Computed values

Calculations on neutral H at an interstitial site (H_i) in anticotunnite Cs2Se (24-site supercell) with rSCAN yield a net μ_spin per cell of 1 Bohr magnetons and a largest on-site spin moment of 0.203 Bohr magnetons.
With PBE, we obtain for ordered Hf0.2Ti0.8N (space group C2/m) an a-axis lattice constant of 10.12 Å, a lattice parameter b of 3.058 Å and a unit-cell parameter c of 7.476 Å.
Calculations on the (110) surface of AgSe (space group F-43m) (d_slab = 8.3 Å) with PBE (remark: doubtful: it includes the strain energy of another functional's geometry) yield a specific surface energy of 0.25 J/m2.
Calculations on the (10-10) surface of wurtzite CdSe (space group P63mc) (d_slab = 11.2 Å) with PBE+D4 yield an E_vac − E_VBM of 5.74 eV. When CdSe (wurtzite, P63mc) is measured, the ionisation energy is 6.5 eV.
Calculations on Nb on the Ta site (NbTa) in TaWS4 (space group P-3m1) (1 out of 6) with PBE+D3(BJ) (remark: doubtful) yield an electronic DOS in a window of about ±0.4 eV centered on the Fermi energy of 0.324 states/eV per atom.
With LDA, we obtain for a neutral native Sb interstitial (Sb_i) in ordered Ga0.5Al0.5Sb (space group Cm) (pure-element reservoirs, 36-atom supercell) (remark: doubtful) a defect formation energy of 2.45 eV.
Calculations on Hg2Zn4Se5Te (space group P3m1) with PBEsol yield a Voigt–Reuss–Hill shear modulus of 19.60 GPa, a Young's modulus (Voigt–Reuss–Hill average) of 52.58 GPa, an elastic tensor component C11 of 78.78 GPa, an elastic tensor component C12 of 42.69 GPa and an elastic tensor component C13 of 37.52 GPa.
With PBE, we obtain for the (001) surface of ZrTa2C3 (space group Immm) (d_slab = 4.8 Å) a mean nearest-neighbor separation of 2.216 Å, a film thickness (nucleus to nucleus) of 3.330 Å and a shortest interatomic distance of 2.149 Å.
With HSEsol, we obtain for the (010) surface of YInScAlN4 (space group Cm) (d_slab = 8.8 Å) an EA of 2.59 eV.
Calculations on HfPt2SeS4Te (space group Cm) with optB88-vdW yield a volume of 22.6 A^3/atom.
Calculations on Zn substituting for Li (next to 6 Li, 4 Sc and 2 Ta) in Li2ScTa (space group Pmm2) (25% Zn) with PBE yield an electronic DOS in a window of about ±0.4 eV centered on the Fermi energy of 0.761 states/eV per atom.
Calculations on the (001) surface of CaC2-type BaO2 (d_slab = 3.5 Å) with PBE yield a mean nearest-neighbor separation of 1.957 Å, a film thickness (nucleus to nucleus) of 1.522 Å and a shortest interatomic distance of 1.522 Å.
With LDA, we obtain for ordered InSb0.25P0.75 (space group P-43m) a volume of 27.1 A^3/atom.
With PBE, we obtain for Br on the Se site (BrSe) in a sheet of HfSe2 (x_Br = 12.5%) (remark: doubtful) a work function φ of 4.88 eV.
With PBE, we obtain for CoSn2 (space group I4/mcm) an electronic DOS in a window of about ±0.2 eV centered on the Fermi energy of 0.490 states/eV per atom.
Calculations on a (110) slab of GaN (~11 Å thick) with PBE+D4 yield a calculated E_g of 1.58 eV.